Simulation summary

Within r²SCAN, AgGaSn₂ [#123] is found to have a bulk modulus of 58 GPa.
ZnGa2S4 [I-42m] was studied in r²SCAN shifted to the HSE06 gap, where its refractive index at long wavelengths equals 2.34, its electronic permittivity equals 5.46, its refractive index at 589 nm equals 2.44, its birefringence at long wavelengths equals 0.018, its birefringence at 589 nm equals 0.020 and its Abbe number equals 18.
Within r²SCAN, La2Ir4SnSb3 [P-4m2] is found to have a mean interband ε2 from 800 to 2500 nm of 21.
Within r²SCAN, InAl [P21/m] is found to have an interband ε2 (0.5 eV) of 116, an interband ε2 (0.75 eV) of 77, an interband ε2 (1 eV) of 61, an interband ε2 (1.25 eV) of 74, an interband ε2 (1.5 eV) of 39 and an interband ε2 (2 eV) of 18.